Simulation summary

According to rev-vdW-DF2, the reaction Ru(dmbd)* → Ru(CH3C(CH)C(CH2)CH3)* + H* on Ru(10-15) (dmbd: 2,3-dimethylbutadiene) has a TS C···H distance (bond cleavage) of 1.63 Å, a ν‡ (magnitude of the imaginary frequency, fixed slab) of 892 cm^-1, a Bader charge on the adsorbate in the transition state (net) of -0.37 e and a change in forward activation energy on including zero-point energy of -0.15 eV.